Calculated properties

## K2BaIrO4 in I-4m2
PBEsol+SOC results
maximum local spin moment: 1.395 Bohr magnetons
magnitude of the largest atomic orbital magnetic moment: 0.076 Bohr magnetons

## NaPuCO₅ in P6₃/mmc
PBE0 results
maximum local spin moment: 2.430 Bohr magnetons

## HfTi₂Cr₂N₅ in R3m, ordering with R3m symmetry, 20% of pairs unlike
HSEsol results
maximum local spin moment: 2.496 Bohr magnetons

## SnVF₅ in Immm, ↑↓↑↓ spin stacking of (110) planes
DFT (PBEsol) results
maximum local spin moment: 1.553 Bohr magnetons
ΔE with respect to the FM-initialized state: 78.72 meV per V atom